Simulation summary

MEAM (force field) predicts that VPd7 [I4/mmm] (+2% biaxial strain in the (110) plane) has an E_strain of 10.29 meV per atom and a direction-averaged in-plane stress σip (positive for tension) of 5.572 GPa. MACE-MPA-0 (machine-learned potential) predicts that MoRu6Co [Cmm2, #35] (uniaxial ε_[010] = +1.6%, ε⊥ = 0) has an E_strain of 6.231 meV per atom and a σ_uniaxial (tensile > 0) of 8.841 GPa. r²SCAN gives TiAu4 [I4/m, #87] (under biaxial strain of +2% in the (001) plane) an E_strain of 3.256 meV per atom and a direction-averaged in-plane stress σip (positive for tension) of 1.477 GPa. GGA-PBEsol predicts that Zn4AlGaO7 [P63/mmc] (+3% biaxial strain in the (0001) plane, other dimensions held) has an E_strain of 21.79 meV per atom and a direction-averaged in-plane stress σip (positive for tension) of 10.21 GPa.